DFT results

Calculations on Fm-3m InTe(100) on P21/c Ba2TiO4(001), fit 2 with r²SCAN+rVV10 with HSE06 band edges (remark: this method failed a lab check: a barrier's change between two metals on one substrate) yield an E_c − E_F at the interface of 3.29 eV and an E_F − E_v at the interface of 2.48 eV.
Calculations on the Sn(100)/Sr2TiO4(001) interface with r²SCAN+rVV10 with HSE06 band edges yield an E_c − E_F at the interface of 0.503 eV.
With r²SCAN+rVV10 with HSE06 band edges, we obtain for the cubic Al(111)/trigonal MgI2(0001) interface (remark: this method failed a lab check: a barrier's change between two metals on one substrate) an E_c − E_F at the interface of 1.26 eV and an E_F − E_v at the interface of 2.88 eV.
Calculations on the rhombohedral Sb(0001)/tetragonal CaGeN2(110) interface with r²SCAN+rVV10 with HSE06 band edges (remark: this method failed a lab check: a barrier's change between two metals on one substrate) yield an E_c − E_F at the interface of 2.09 eV and an E_F − E_v at the interface of 1.92 eV.
With r²SCAN+rVV10 with HSE06 band edges, we obtain for the cubic Ag(111)/cubic Cu3VS4(110) interface (remark: this method failed a lab check: a barrier's change between two metals on one substrate) an E_c − E_F at the interface of 1.01 eV and an E_F − E_v at the interface of 0.994 eV.
With r²SCAN with HSE06 band edges, we obtain for ScSi on a GaAs(110) substrate (remark: this method failed a lab check: a barrier's change between two contacts on one III–V crystal; this method failed a lab check: a barrier's change between two nitrides or other such compounds on Si or Ge) an E_c − E_F at the interface of 0.483 eV and an E_F − E_v at the interface of 0.743 eV.
With r²SCAN+rVV10 with HSE06 band edges, we obtain for the cubic Pt(111)/orthorhombic LiC(101) interface (remark: this method failed a lab check: a barrier's change between two metals on one substrate) an E_c − E_F at the interface of 1.31 eV and an E_F − E_v at the interface of 3.34 eV.
Calculations on the cubic Al(111)/orthorhombic GdAlO3(100) interface with r²SCAN+rVV10 with HSE06 band edges (remark: this method failed a lab check: a barrier's change between two metals on one substrate; 4f levels left out) yield an E_c − E_F at the interface of 2.47 eV and an E_F − E_v at the interface of 4.36 eV.
Calculations on the cubic Ca(110)/monoclinic ScAl3N4(010) [wurtzite (11-20)] interface with r²SCAN+rVV10 with HSE06 band edges (remark: this method failed a lab check: a barrier's change between two metals on one substrate) yield an E_c − E_F at the interface of 2.03 eV and an E_F − E_v at the interface of 3.01 eV.
Calculations on P63/mmc Be(0001) on Pna21 BiInO3(110) with r²SCAN+rVV10 with HSE06 band edges (remark: this method failed a lab check: a barrier's change between two metals on one substrate) yield an E_c − E_F at the interface of 1.73 eV and an E_F − E_v at the interface of 2.11 eV.
Calculations on Zr on a SiGe(110) substrate with r²SCAN with HSE06 band edges yield an E_c − E_F at the interface of 0.667 eV and an E_F − E_v at the interface of 0.367 eV.
Calculations on the orthorhombic PtSi(101)/cubic GeTe(111) interface with r²SCAN+rVV10 with HSE06 band edges (remark: this method failed a lab check: a barrier's change between two metals on one substrate) yield an E_c − E_F at the interface of 0.331 eV and an E_F − E_v at the interface of -0.0496 eV.